Calculated properties

compound & system & theory & min. Si-O bond distance [Å] & distance from Si to its farthest bonded O neighbor [Å] & bond distance R(Si–F) [Å] & bond length between surface Si and adsorbate N [Å] \\
\hline
SiO2(101) (α-cristobalite, 4.9 F nm⁻²) & surface Si atom (bonded to 3 O and F, and to N of the adsorbate; 1.1 Å below the adsorbate-free surface's top heavy atom) beside intact adsorbed Hf(NEtMe)4, coverage 0.61 per nm² & r2SCAN+rVV10 & 1.63 & 1.69 & 1.79 & 1.87 \\